compound & symmetry & system & method & remark & result \\
\hline
CdMg$_{2}$O$_{3}$ & P$\bar{3}$m1 & H at an interstitial site (H$_{\mathrm{i}}$), growth conditions giving the lowest defect formation energy & r2SCAN with HSE06 band edges & - & defect formation energy at the valence band maximum (q = +1) -1.02 eV; defect formation energy at the valence band maximum (q = 0) 2.60 eV; defect formation energy at the valence band maximum (q = -1) 6.57 eV \\
calcite-type BFeO$_{3}$ & R$\bar{3}$c & - & r2SCAN+U & - & nearest-neighbour B–O distance 1.38 Å; nearest-neighbour Fe–O distance 2.03 Å \\
As$_{3}$Mg$_{2}$PSn$_{2}$ & C2 & Nd substituting for Mg (Nd$_{\mathrm{Mg}}$), growth conditions giving the lowest defect formation energy & r2SCAN+rVV10 with HSE06 band edges & - & formation energy for E$_{F}$ in the middle of the band gap 1.80 eV \\
SrNiGe3 & I4mm & dilute B solute on Ge's site & r²SCAN & with a chemical potential of -0.12 eV for the replaced atom & solution enthalpy referenced to the pure solute element 1.71 eV \\
SeZn & - & Al substituting for Zn adjacent to a Se-site vacancy (Al$_{\mathrm{Zn}}$–V$_{\mathrm{Se}}$) & r²SCAN & the host may rearrange around Al_Zn–v_Se(-1) & E(+1/-1) - E$_{VBM}$ 1.54 eV \\
Al$_{3}$Pt$_{4}$SnSr$_{2}$(100) surface & P$\bar{4}$m2 & terminated by SrPt$_{2}$AlSn over SrPt$_{2}$Al$_{2}$ & r²SCAN & - & E$_{vac}$ − E$_{F}$ 3.85 eV \\
Ag2CdSiSe4 & I-42m & Se vacancy & r2SCAN+rVV10 with HSE06 band edges & - & E(+2/0) - E$_{VBM}$ 0.19 eV; E$_{CBM}$ - E(+2/0) 1.21 eV; E(0/-1) - E$_{VBM}$ 1.04 eV; E$_{CBM}$ - E(0/-1) 0.36 eV \\
Cd$_{3}$S$_{2}$Se & Fdd2 & Se-on-Cd antisite defect (Se$_{\mathrm{Cd}}$), 16b site (0.01, 0.08, 0.5) & DD-RSH-CAM & - & E(-1/-2) - E$_{VBM}$ 2.36 eV; E$_{CBM}$ - E(-1/-2) 0.07 eV \\